Compound & Symmetry & System & Method & Remark & Result \\
\hline
orthorhombic WInO$_4$ (010) & No. 65 & film thickness 10.5 Å & DFT (r2SCAN) & - & E$_{vac}$ − E$_F$ 4.30 eV \\
rhombohedral SrMg$_2$Ag$_2$Sn$_2$ & No. 166 & neutral Mg$_{\mathrm{Sr}}$ center, cell size N$_{atoms}$ = 28 & HISS & - & near-Fermi-level density of states (DOS, window half-width ≈ 0.4 eV) 0.209 states/eV per atom \\
InAl2B2As5 & R3m & (11-20) surface, 5.7 Å film & PET-OMAD-S+D3(BJ) (machine-learned potential) & - & surface energy per unit area 0.70 J/m^2 \\
tetragonal Ba$_4$SbTe$_2$Cl (100) & No. 139 & film thickness 10.3 Å & N12 & - & E$_{vac}$ − E$_{VBM}$ 2.88 eV \\
D022 NbPd3 & I4/mmm & Ru substituting for Pd (site 2 of 2), 1 in 27 & hybrid DFT (HSE06) & - & energy of substitution 0.74 eV \\
orthorhombic Pt$_5$Pd$_2$Zn & No. 55 & Ag$_{\mathrm{Pd}}$ center, 1 in every 8 substituted & vdW-DF3-opt1 & - & near-Fermi-level density of states (DOS, window half-width ≈ 0.4 eV) 1.077 states/eV per atom \\
monoclinic ordered Ge$_{1.5}$Si$_{2.5}$C$_3$ & No. 8 & neutral V$_{\mathrm{Ge}}$ center (next to 3 C), cell size N$_{atoms}$ = 42 & DFT (r2SCAN) & - & near-Fermi-level density of states (DOS, window half-width ≈ 0.4 eV) 0.167 states/eV per atom \\
tetragonal La$_2$ScRh$_4$P$_3$ & No. 115 & neutral V$_{\mathrm{La}}$ center, cell size N$_{atoms}$ = 30 & DFT (PBEsol) & - & near-Fermi-level density of states (DOS, window half-width ≈ 0.4 eV) 0.547 states/eV per atom \\
β-TaNO & - & Cu$_{\mathrm{Ta}}$ center, 1 in every 8 substituted & DFT (r2SCAN) & - & a 4.991 Å; length of lattice vector b 4.982 Å; c-axis length 5.197 Å; average distance from the dopant site to its 7 nearest neighbors 2.119 Å; relative change in volume per atom -0.193 % \\
tetragonal HfGeSe (100) & No. 129 & film thickness 11.1 Å & MACE-MPA-0 (machine-learned potential) & - & surface energy per unit area 1.16 J/m^2 \\
triclinic Cr$_9$Li$_2$Si$_{16}$ & No. 1 & large pair separation & GAM & doubtful: it includes the strain energy of another functional's geometry & pair association energy (negative favors association) 0.328 eV \\
TiVO4 & Pmc21 & - & DFT (r2SCAN) & - & volume 16.0 Å3/atom \\
tetragonal PtAgCu$_2$ (110) & No. 123 & film thickness 5.9 Å & EV93 & doubtful & near-Fermi-level density of states (DOS, window half-width ≈ 0.2 eV) 0.378 states/eV per atom \\
monoclinic CaPd$_4$Au$_8$ & No. 12 & neutral Au$_{\mathrm{i}}$ center, 26-atom host supercell, chemical potentials taken from the elemental phases & DFT (PBEsol) & - & energy of formation 1.55 eV \\
monoclinic Sb$_6$S$_4$Te$_5$ & No. 12 & atomically thin sheet, 2-layer stack & HISS+SOC & - & theoretical smallest valence-to-conduction band gap at the same k-point 0.849 eV \\
monoclinic Sc$_6$Te$_2$Se & No. 12 & - & DFT (PBEsol) & - & formation energy per atom -0.96 eV per atom \\